First-principles data

compound	space group	system	theory	remark	result
indium phosphide (InP)	F-43m, No. 216	ordered alloy with aluminum at a site fraction x = 1/8 on the indium sublattice, charge-neutral In7AlP8 cell with F-43m symmetry, sheared on the (111) plane in the [11-2] direction, remaining stresses relaxed to zero	r2SCAN meta-GGA	-	strain perpendicular to the slip plane at a shear strain of 42% -2.4 %; strain perpendicular to the slip plane at a shear strain of 45.5% -2.8 %
ordered Hf0.5Zr0.5O2	P21, No. 4	Be-on-Hf substitution (Be(Hf)), alloy with an ordered atomic arrangement	r2SCAN meta-GGA	-	Q_Bader(Be), q = 0 1.77 e; Q_Bader(Be), q = -2 1.76 e
polar orthorhombic (Pca21) HfO2 with Gd on 12.5% of the cation sites and compensating vacancies on 3.12% of the O sites	-	(111) film at +2% biaxial strain, one quasi-random Hf28Gd4O62 cell	r²SCAN+rVV10	-	average anion off-centring along the polar direction, relative to the fluorite sites 0.219 Å
gaseous trisilane (Si3H8)	-	Si atom (bonded to 2 H and 2 Si), single molecule in vacuum	all-electron r²SCAN ΔSCF on r²SCAN+rVV10 geometries	-	XPS chemical shift of Si 2p3/2 vs. Si bonded to 4 H in SiH4(g) -0.91 eV
Ir_3 adsorbed on the (2×1) O/W(110) surface with 0.50 ML O in triply coordinated sites	-	lowest-energy configuration found, surface reaction allowed	DFT (PBEsol)	the same calculation in r2SCAN+rVV10 missed its lab check; may include a change of the surface itself; it reacts with the surface, and a lower structure may well be missing	cluster binding energy per atom vs. separated adatoms on the surface (positive = bound) 0.15 eV
MgO	Fm-3m	N on O's site next to interstitial H, charge -1, spin 1/2, about Cs symmetry, nucleus: O with 1 H at 1.98 Å and 6 Mg at 2.05 to 2.19 Å, 1.98 Å from the atom with the most spin	HSE06 hybrid DFT	this charge is never the stable one	smallest-magnitude principal value of the ¹⁷O hyperfine tensor -54.7 MHz; intermediate-magnitude principal value of the ¹⁷O hyperfine tensor -54.7 MHz; ¹⁷O principal hyperfine coupling constant (largest in magnitude) -101 MHz; core-polarization contribution to the ¹⁷O isotropic hyperfine coupling constant 11.8 MHz
clean (110) surface of In0.5Ga0.5As	-	C atom (bonded to H and 2 C; one of 3 alike) of intact adsorbed pyridine, coverage 0.69 × 10¹⁴ cm⁻²	r²SCAN+rVV10	the alloy is an ordered stand-in	bonded C–H distance 1.08 Å; length of the shortest carbon–carbon bond 1.38 Å; longest C-C bond distance 1.39 Å; vertical distance above the highest heavy atom of the adsorbate-free surface 3.0 Å
organosilicate glass (SiCOH) with one methyl group to three Si (modelled as Si30C10O55H30)	-	reaction Si-O + HBr → Si-Br + H-O of one molecule with one Si-O bond, at one 1.61 Å bond picked as typical, with the attacked Si bonded to 4 O, and the leaving O to 2 Si at an angle of 138° to the bond, with the molecule beside it, before it reacts	r²SCAN+rVV10	the glass is a bond-switching model	q_Bader(attacked Si) 3.26 e; Bader effective charge of the departing O atom -1.64 e; partial charge (Bader) on the molecule's Br -0.20 e; AIM charge on the hydrogen atom being transferred 0.19 e
Ti2AlC	P63/mmc, No. 194	Mg-on-Al substitution (Mg(Al))	r2SCAN meta-GGA	-	μ(Mg) 0 μ_B; relaxation volume 5.1 Å^3; shortest Mg-Ti interatomic distance 2.92 Å; shortest Mg-Al interatomic distance 3.06 Å
amorphous SiO2 surface model (OH coverage = 4.1 nm⁻²)	-	band of the rock of CH3 bonded to C (mixed with the C-C stretch of CH3 bonded to C; one mode per cell) at the reacting site before the step (O)2Hf(NEtMe)2* + H2O → (O)2Hf(NEtMe)(OH)* + HNEtMe (earlier: Hf(NEtMe)4 binds at O-H and loses NEtMe as HNEtMe, then the grafted group loses NEtMe as HNEtMe to another O-H), lateral cell size 1.5 nm²	rev-vdW-DF2	not checked against measurements; one small patch, and a learned potential made the glass	infrared intensity I⊥ (per cell, field perpendicular to the surface plane) 21 km/mol
β-Si3N4(0001) with 6.0 F and 6.0 NH per nm²	-	O atom (bonded to N and Si of the surface) of adsorbed atomic O, coverage 0.67 per nm²	HSE06 ΔSCF on r²SCAN+rVV10 geometries	its lab check passed, but had no case like this; a bond of the surface opens	O 1s binding energy (referenced to the vacuum level of the adsorbate-free surface, calibrated to one measured line) 537.83 eV
interstitial N2 in amorphous In-Zn-O (In:Zn = 1:1)	-	mean of void-adjacent sites	r²SCAN + transition-state theory	a learned potential made the glass; not checked against measurements; a lower hop is often missed; one hop doesn't show how mobile it is	log10 k for the minimum-barrier hop of N2 to a new site (k in s⁻¹), q = 0, at 100 °C -9.0; log10 k for the minimum-barrier hop of N2 to a new site (k in s⁻¹), q = 0, at 250 °C -2.6; log10 k for the minimum-barrier hop of N2 to a new site (k in s⁻¹), q = 0, at 400 °C 0.8